Simulation summary

According to r2SCAN, VCu intermetallic (No. 123) (lattice fixed to that of VNi) has an avg. NN distance rNN of 2.498 Å and an average Cu-site bond length (12 nearest neighbors) of 2.540 Å.
At the r2SCAN level, ZrScZn4 intermetallic (No. 186) (lattice fixed to that of ScAgZn4) shows an avg. NN distance rNN of 2.656 Å and an average Zr-site bond length (16 nearest neighbors) of 3.028 Å.
According to r2SCAN, Cu5AgP (copper silver phosphide) (No. 123) ([110], [001] shear strain component = +4.5%) has an avg. NN distance rNN of 2.393 Å, a minimum first-shell distance around Cu of 2.305 Å and a first-shell Cu bond distance (max.) of 3.106 Å.
At the r2SCAN level, CsGeLi2O4Rb (No. 2) (lattice fixed to that of CsRbLi2SiO4) shows an avg. NN distance rNN of 2.036 Å and an average Ge-site bond length (4 nearest neighbors) of 1.770 Å.
According to r2SCAN, RuO2 (ruthenium oxide) (No. 136) ([110], [001] shear strain component = +4.5%) has an avg. NN distance rNN of 1.937 Å, a minimum first-shell distance around O of 1.936 Å and a first-shell O bond distance (max.) of 2.004 Å.
At the r2SCAN level, Sn4Se3Te (Cmmm) (+2.4% biaxial strain in the (010) plane, other dimensions held) shows an avg. NN distance rNN of 3.036 Å, a minimum first-shell distance around Se of 2.980 Å and a first-shell Se bond distance (max.) of 3.127 Å.
According to PBEsol, ZnNi5 intermetallic (No. 65) (lattice fixed to that of MgNi5) has an avg. NN distance rNN of 2.477 Å and an average Zn-site bond length (12 nearest neighbors) of 2.525 Å.
According to r2SCAN, Cu3S4Sb (No. 215) (lattice fixed to that of Cu3AsS4) has an avg. NN distance rNN of 2.258 Å and an average Sb-site bond length (4 nearest neighbors) of 2.408 Å.
According to r2SCAN, Ni2AuAgPb4 intermetallic (No. 10) (lattice fixed to that of Ni2AuAgSn4) has an avg. NN distance rNN of 2.648 Å and an average Pb-site bond length (6 nearest neighbors) of 2.731 Å.
At the r2SCAN level, Cr2Fe5Pd3 (P2/m) (+2.25% shear strain between [001] and [010]) (remark: doubtful: the cells may be in different spin or electronic states, so their differences needn't come from the stated change) shows an avg. NN distance rNN of 2.579 Å, a minimum first-shell distance around Cr of 2.510 Å and a first-shell Cr bond distance (max.) of 2.735 Å.
According to r2SCAN, IrB (iridium boride) (No. 63) (+3% (010) biaxial strain, out-of-plane dimension fixed) has an avg. NN distance rNN of 2.115 Å, a minimum first-shell distance around B of 2.115 Å and a first-shell B bond distance (max.) of 2.414 Å.
According to HSE06+D3, tetradymite-type Sb2SeTe2 (R-3m) (+5.4% shear strain between [1-100] and [0001]) has an avg. NN distance rNN of 2.961 Å, a minimum first-shell distance around Se of 2.986 Å and a first-shell Se bond distance (max.) of 2.991 Å.
At the PBEsol level, Fe5Pb intermetallic (No. 164) (magnetic ordering: ferromagnetic) (remark: doubtful) shows an avg. NN distance rNN of 2.412 Å.
According to r2SCAN+rVV10, WTe2 (tungsten telluride) (No. 187) (-1.5% (0001) biaxial strain, out-of-plane dimension fixed) has an avg. NN distance rNN of 2.716 Å, a minimum first-shell distance around W of 2.716 Å and a first-shell W bond distance (max.) of 2.718 Å.
At the r2SCAN level, GeSe2 (No. 43) ([100], [010] shear strain component = +5.4%) shows an avg. NN distance rNN of 2.367 Å, a minimum first-shell distance around Ge of 2.357 Å and a first-shell Ge bond distance (max.) of 2.391 Å.
According to r2SCAN+D3(BJ), CH6F6N3As (R-3m) (at 3 GPa) (remark: doubtful: two programs disagree under rVV10) has an avg. NN distance rNN of 1.324 Å, a minimum first-shell distance around F of 1.734 Å and a first-shell F bond distance (max.) of 1.737 Å.
According to r2SCAN+D3(BJ), SnPt3S8 (C2/m) (on the lattice of SnPt3Se8) has an avg. NN distance rNN of 2.445 Å and an average S-site bond length (3 nearest neighbors) of 2.481 Å.
At the r2SCAN level, MgZnMo2O8 (magnesium zinc molybdenum oxide) (No. 3) ([010], [001] shear strain component = +1.5%) shows an avg. NN distance rNN of 1.855 Å, a minimum first-shell distance around Mo of 1.776 Å and a first-shell Mo bond distance (max.) of 1.899 Å.
According to HSE06, MgTa2O6 (P42/mnm) (+3% uniaxial strain along [110], other dimensions held) has an avg. NN distance rNN of 1.991 Å, a minimum first-shell distance around Ta of 1.959 Å and a first-shell Ta bond distance (max.) of 2.032 Å.
At the r2SCAN+rVV10 level, MoTe2 (molybdenum telluride) (No. 186) (lattice fixed to that of ZrTe2) shows an avg. NN distance rNN of 2.817 Å and an average Mo-site bond length (6 nearest neighbors) of 2.817 Å.
At the r2SCAN level, La3FeAl2O9 (lanthanum iron aluminum oxide) (No. 65) (ε = +1.6% along [010], all other strain components zero) shows an avg. NN distance rNN of 2.054 Å, a minimum first-shell distance around La of 2.667 Å and a first-shell La bond distance (max.) of 2.809 Å.
At the r2SCAN level, Hf3ZrPd4Ge4 (Pm) (+1% biaxial strain in the (001) plane, other dimensions held) shows an avg. NN distance rNN of 2.621 Å, a minimum first-shell distance around Hf of 2.775 Å and a first-shell Hf bond distance (max.) of 3.512 Å.
At the r2SCAN level, O3-NaO2Sc (No. 166) ([0001], [1-100] shear strain component = +2.25%) shows an avg. NN distance rNN of 2.192 Å, a minimum first-shell distance around Sc of 2.131 Å and a first-shell Sc bond distance (max.) of 2.140 Å.
According to r2SCAN+D3(BJ), NbS2 (niobium sulfide) (No. 187) (lattice fixed to that of NbSe2) has an avg. NN distance rNN of 2.509 Å and an average S-site bond length (3 nearest neighbors) of 2.509 Å.
According to PBEsol, Mn3Fe9NiPd2 intermetallic (No. 8) (lattice fixed to that of Mn3Fe9Co2Ni) (remark: doubtful) has an avg. NN distance rNN of 2.344 Å and an average Pd-site bond length (12 nearest neighbors) of 2.490 Å.
According to HSE06, LiCu3ZrTe4 (lithium copper zirconium telluride) (No. 215) ([001], [110] shear strain component = +2.4%) has an avg. NN distance rNN of 2.682 Å, a minimum first-shell distance around Li of 2.679 Å and a first-shell Li bond distance (max.) of 2.684 Å.
According to r2SCAN+rVV10, AlSbSe (No. 8) (lattice fixed to that of InSbSe) has an avg. NN distance rNN of 2.571 Å and an average Al-site bond length (4 nearest neighbors) of 2.566 Å.
At the PBEsol level, As3Ga5N5Sb3 (No. 6) (lattice fixed to that of Ga5Al3N5As3) shows an avg. NN distance rNN of 2.082 Å and a mean radius of the first coordination shell around the antimony site of 2.294 Å.
According to PBEsol, Br2CaClRb (No. 63) (lattice fixed to that of KCaClBr2) has an avg. NN distance rNN of 2.860 Å and an average Rb-site bond length (8 nearest neighbors) of 3.353 Å.
According to r2SCAN, W5Se8 (tungsten selenide) (No. 12) (lattice fixed to that of W5Te8) has an avg. NN distance rNN of 2.535 Å and a mean radius of the first coordination shell around the selenium site of 2.720 Å.
At the HSE06 level, Mg2V3O8 (magnesium vanadium oxide) (No. 12) (+3% (001) biaxial strain, out-of-plane dimension fixed) shows an avg. NN distance rNN of 1.878 Å, a minimum first-shell distance around V of 1.810 Å and a first-shell V bond distance (max.) of 2.210 Å.
According to r2SCAN, Hf2VAl intermetallic (No. 123) (lattice fixed to that of Hf2VIn) has an avg. NN distance rNN of 2.922 Å and an average Al-site bond length (14 nearest neighbors) of 3.163 Å.